Computed values

α-cristobalite SiO2(101) with 4.9 single silanols per nm², band of the O-H stretch of OH bonded to Hf (one mode per cell) at the reacting site after the step Hf-O-H* + HfCl4 → Hf-O-HfCl3* + HCl (earlier: HfCl4 binds at O-H and loses Cl as HCl, then H2O replaces the grafted group's Cl with OH, releasing HCl (three times)), 1.6 nm² cell by rev-vdW-DF2 (remark: the product may have lower forms) → average length of the stretching bonds 0.969 Å
β-Si3N4(0001) surface terminated with 6.0 NH2 and 6.0 NH per nm², band of the N-H stretch of weakly hydrogen-bonded NH2 bonded to Hf and Si (the higher in wavenumber of 2 such; one mode per cell) at the reacting site after the step N-HfCl3* + NH3 → N-HfCl2(NH2)* + HCl (earlier: HfCl4 binds at N-H and loses Cl as HCl), simulation cell of 1.5 nm² by DFT-PBEsol (remark: the product may have lower forms) → average length of the stretching bonds 1.027 Å
silicon (100)-(2×1) surface with one NH2 group and one hydrogen atom per dimer and the groups lined up on one side of the row, band of the antisymmetric N-H stretch of NH2 bonded to Si (3 modes per cell) at the reacting site before the step N-H* + SiMe3(NMe2) → N-SiMe3* + HNMe2, simulation cell of 1.2 nm² by DFT-PBEsol → average length of the stretching bonds 1.024 Å
hydroxylated (-111) face of monoclinic-phase HfO2 with singly coordinated OH at 2.3 nm⁻², bridging OH at 2.3 nm⁻² and molecular H2O at 2.3 nm⁻², band of the free O-H stretch of hydrogen-bonded OH2 bonded to Hf (3 modes per cell), simulation cell of 1.3 nm² by r²SCAN+rVV10 → average length of the stretching bonds 0.969 Å, bond-projected interatomic force constant in Cartesian coordinates 46.6 eV/Å²